Simulation summary

Q: What does RPBE give for Mn-for-Si substitution at the (113) twin boundary of C54-TiSi2 (1.4 solute atoms nm⁻², cell setting with a shortest and c longest) (remark: not checked against measurements)?
A: The E_seg (best site, relative to the matching site in bulk TiSi2, negative if bound) is -2.04 eV.